Computed values

Crystal	Symmetry	Case	Method	Remark	Work function [eV]
La2AuGe (110) surface	Fm-3m	film 10.5 angstroms in thickness	optPBE-vdW	-	3.19
Sc3HfSn2C2	P3m1	(11-20) surface, 8.3 Å film	r2SCAN	-	3.32
NiAgSe3	-	(010)-cut slab, with a thickness of about 12 Å, orientation given in the ordered crystal's own axes	PBEsol	-	5.17
VWAl (11-20) surface	P3m1	film 10.8 angstroms in thickness	vdW-DF-C09	-	4.43
LaCuIn (10-10) surface	P-62m	film 12.9 angstroms in thickness	HSE06	-	2.77
Au2Ag7Ga2 (110) surface	C2/m	film 9.3 angstroms in thickness	r2SCAN	-	4.45
Sr2Ni3 (10-10) surface	P-3m1	film 7.0 angstroms in thickness	WC	-	1.96
Hf2Ta2NbC5 (001) surface	I4/mmm	film 11.2 angstroms in thickness	HISS	doubtful	3.39